DFT results

Task: estimate the HSE06 result for Cu₂HgSnSe₂S₂ in Fmm2, no. 42.
Answer: average volume per atom 23 Å3/atom

Task: estimate the PBEsol result for the (0001) surface plane of RhZn₂Ga in P6₃/mmc, no. 194 (7.9 Å thick).
Answer: calculated electronic band gap 0.0 eV

Q: What does r²SCAN-L give for Pd₆CdGa in P6̄m2, no. 187?
A: The average volume per atom is 16 Å3/atom.

Q: What does r²SCAN+D3(BJ) give for neutral antisite titanium on the zirconium sublattice (Ti_Zr) in Zr₂TiVS₈ in P3̄m1, no. 164 (36-atom supercell, referenced to the pure elements) (remark: doubtful: the cells may differ in a second way, such as a distortion that only some of them made, so their differences needn't come from the stated change)?
A: The E_form is 0.7 eV.

Task: estimate the r²SCAN+D3(BJ)-ATM result for Mg₂SnO₄ (magnesium orthostannate) in Pbam, no. 55.
Answer: average volume per atom 11 Å3/atom

Q: What does HSE06 give for cadmium replacing zinc (Cd_Zn) (8-fold site) in ordered Pd₂ZnSn₀.₅Ge₀.₅ in P4/mmm, no. 123 (1 in every 8 substituted)?
A: The energy of substitution is 0.5 eV.

Q: What does r2SCAN give for the (101) surface plane of MnRu₅Ga₄ in P4/mmm, no. 123 (11.7 Å thick) (remark: doubtful)?
A: The magnetization M is 0.3 μ_B/atom.

Task: estimate the PET-OMAD-S (machine-learned potential) result for Mo3IrPtAl3 in P3.
Answer: average volume per atom 15 Å3/atom

Q: What does r2SCAN give for CaLa₂InO in P4/mmm, no. 123?
A: The electronic DOS in a window of about ±0.4 eV centered on the Fermi energy is 0.546 states/eV per atom.

Q: What does HSE12s give for the (100) surface plane of ordered AlP₀.₄Sb₀.₆ in I4̄m2, no. 119 (6.2 Å thick)?
A: The calculated electronic band gap is 0.2 eV.

Q: What does vdW-DF-cx give for the (101̄0) surface plane of CaNi₂Ga in P6₃/mmc, no. 194 (10.6 Å thick) (remark: doubtful)?
A: The electronic DOS in a window of about ±0.2 eV centered on the Fermi energy is 0.796 states/eV per atom.

Task: estimate the PET-OMat-S (machine-learned potential) result for manganese replacing palladium (Mn_Pd) in Pt₂PdNi₆ in P4₂/mnm, no. 136 (1 in every 4 substituted).
Answer: energy of substitution -0.6 eV